Simulation summary

1. bare Mo(110) surface, band of the antisymmetric deformation of CH3 bonded to N (the higher in wavenumber of 2 such; 2 modes per cell) at the reacting site before the step NMe2* → NMe* + CH3* (earlier: NMe2 is adsorbed alone), in-plane cell area of 1.1 nm²: r2SCAN+rVV10 (remark: such values missed their lab check in r2SCAN+rVV10) lower end of the band's harmonic frequency range 1466 cm⁻¹, highest harmonic frequency in the band 1477 cm⁻¹
2. bare Ru(0001) surface, band of the W-C stretch of C bonded to O and W (2 modes per cell) at the reacting site before the step W(CO)5* → W(CO)4* + CO* (earlier: W(CO)6 dissociates at its bond to CO), in-plane cell area of 1.0 nm²: r2SCAN+rVV10 (remark: such values missed their lab check in r2SCAN+rVV10) lower end of the band's harmonic frequency range 389 cm⁻¹, highest harmonic frequency in the band 411 cm⁻¹
3. low-cristobalite SiO2(101) (single-silanol coverage: 4.9 nm⁻²), band of the rock of CH3 bonded to N (the highest in wavenumber of 3 such; 3 modes per cell) at the reacting site after the step O-SiMe3* + Sn(NMe2)4 → O-Sn(NMe2)3* + SiMe3(NMe2) (earlier: SiMe3(NMe2) binds at O-H and loses NMe2 as HNMe2), in-plane cell area of 1.6 nm²: r2SCAN+rVV10 (remark: such values missed their lab check in r2SCAN+rVV10; the product may have lower forms) lower end of the band's harmonic frequency range 1244 cm⁻¹, highest harmonic frequency in the band 1263 cm⁻¹, harmonic frequency ω seen with the IR field perpendicular to the surface plane 1253 cm⁻¹, harmonic wavenumber for an electric field parallel to the surface 1261 cm⁻¹
4. otherwise H-passivated (110) surface of Si, band of the rock of GeH3 bonded to Ge (2 modes per cell) at the reacting site after the step Ge2H6(g) → GeH3* + GeH3* (at two bonded surface atoms (bare Si and bare Ge)), in-plane cell area of 1.3 nm²: r2SCAN+rVV10 (remark: the product may have lower forms) lower end of the band's harmonic frequency range 462 cm⁻¹, highest harmonic frequency in the band 473 cm⁻¹
5. (10-10) face of AlN whose topmost Al atoms each carry one NH2 and whose topmost N atoms each carry one H, band of the rock of CH3 bonded to N (the 2nd highest in wavenumber of 3 such; 3 modes per cell) at the reacting site after the step N-H* + Hf(NMe2)4 → N-Hf(NMe2)3* + HNMe2, in-plane cell area of 0.9 nm²: r2SCAN+rVV10 (remark: noisy force constants; the product may have lower forms) lower end of the band's harmonic frequency range 1149 cm⁻¹, highest harmonic frequency in the band 1159 cm⁻¹
6. β-Si3N4(0001) with 6.0 NH2/nm² and 6.0 NH/nm², band of the antisymmetric C-H stretch of CH3 bonded to O (4 modes per cell) at the reacting site after the step N-H* + SiPh(OMe)3 → N-SiPh(OMe)2* + MeOH, in-plane cell area of 1.5 nm²: r2SCAN+rVV10 (remark: such values missed their lab check in r2SCAN+rVV10; the product may have lower forms) lower end of the band's harmonic frequency range 3053 cm⁻¹, highest harmonic frequency in the band 3081 cm⁻¹, harmonic frequency ω seen with the IR field perpendicular to the surface plane 3080 cm⁻¹, harmonic wavenumber for an electric field parallel to the surface 3067 cm⁻¹
7. clean germanium (100) surface with p(2×2) dimer buckling, band of the rock of CH3 bonded to N (mixed with the rock of CH3 bonded to C; the lower in wavenumber of 2 such; 4 modes per cell) at the reacting site after the step Hf(NEtMe)4 → Hf(NEtMe)3* + NEtMe*, in-plane cell area of 1.3 nm²: r2SCAN+rVV10 (remark: the product may have lower forms) lower end of the band's harmonic frequency range 1106 cm⁻¹, highest harmonic frequency in the band 1130 cm⁻¹